First-principles data

formula & space group & case & method & remark & result & experimental value \\
\hline
ordered Sn0.5Ge0.5O2 & I-4m2, #119 & uniaxial strain ∥ [001]: -1.2% & PET-OMAD-S (machine-learned potential) & - & minimum optical phonon frequency ω_min at the Γ point (imaginary modes negative) 140.0 cm⁻¹ & - \\
cubic SrRuO3 & Pm-3m & - & r²SCAN & - & density of states N(E) averaged over approximately EF ± 0.2 eV 0.239 states/eV per atom; spin polarization ratio near the Fermi energy -63.75 %; maximum atom-resolved spin moment 1.508 μB & SrRuO3 (perovskite, Pnma): ordered moment = 1.4 μB (for Ru, neutron diffraction) \\
NbCrS4 & P-6m2, #187 & - & rVV10 & doubtful; without LO-TO splitting & ω_max(Γ) 438 cm⁻¹ & - \\
NbZrSr2O6 & P4/mmm, #123 & - & GGA-PBE & - & heat of formation -3.03 eV atom⁻¹ & - \\